DFT results

At the RPBE on r2SCAN geometries level, solute Ge atoms in titanium monosilicide in Pnma (rich limits set by the pure elements or spontaneous vacancies, ignoring other compounds) (remark: the same calculation in r2SCAN missed its lab check) shows an activation energy for Si-vacancy-mediated diffusion at equilibrium under Ti-rich conditions, referenced to the most stable site of 3.75 eV and a Si-rich equilibrium activation enthalpy of diffusion via V_Si, with its most stable site as the zero of energy of 5.23 eV.

According to DFT (r2SCAN), solute Ca atoms in titanium disilicide in Fddd (rich limits set by the pure elements or spontaneous vacancies, ignoring other compounds) (remark: this method missed its lab check) has an activation energy for Si-vacancy-mediated diffusion at equilibrium under Ti-rich conditions, referenced to the most stable site of 1.99 eV and a Si-rich equilibrium activation enthalpy of diffusion via V_Si, with its most stable site as the zero of energy of 3.64 eV.